DFT results

GAM predicts that SrNi3B (#74) has a calculated band gap of 0.00 eV. In experiments on ZnTa2O6 (Pbcn), the band gap is 4.36 eV. B3PW91 predicts that trirutile zinc tantalate has a calculated band gap of 4.71 eV. DFT (PBEsol) predicts that Pt4B (#166) has a calculated band gap of 0.00 eV. DFT (PBEsol) predicts that BaAlO3 (#221) (at the lattice parameters of BaInO3) has a calculated band gap of 0.00 eV. HSE06 hybrid DFT gives InScB2N4 (I-42m) a calculated band gap of 3.33 eV. TASK gives ordered In0.75Al0.25P0.75As0.25 (#156) ((0001) biaxial strain, ε = -2.25%) a calculated band gap of 1.66 eV. r2SCAN meta-GGA predicts that Pd4CoNiIn6 (#139) has a calculated band gap of 0.00 eV. HSE06 hybrid DFT predicts that LaCoGe (#129) (spin polarization neglected) has a calculated band gap of 0.00 eV. HSE06@PBE predicts that GeBi2Sb2Te7 (#164) (-2.25% strain along [11-20], no Poisson relaxation) has a calculated band gap of 0.36 eV. HSE06 hybrid DFT predicts that Sc4InSeS2 (#10) has a calculated band gap of 0.00 eV. r2SCAN meta-GGA predicts that Pd2Co3Ni2 (#160) ((11-20) biaxial strain, ε = -2%) has a calculated band gap of 0.00 eV. HISS gives Ir3Al3Si (R-3m) a calculated band gap of 0.00 eV. HSE06 hybrid DFT gives LaYO2Te (#107) ((001) biaxial strain, ε = -0.8%) a calculated band gap of 2.25 eV. BEEF-vdW predicts that Co3NiGa2 (#164) (at the lattice parameters of Rh3NiGa2) has a calculated band gap of 0.00 eV. SCAN+rVV10 gives PbHg2Zn3Se6 (#25) a calculated band gap of 0.69 eV. Experiment gives unstrained Cd2Ta2O7 (Fd-3m) a band gap of 3.35 eV. HSE06 hybrid DFT predicts that cadmium pyrotantalate (Cd2Ta2O7) (#12) (at the lattice parameters of Ca2Ta2O7) has a calculated band gap of 4.67 eV.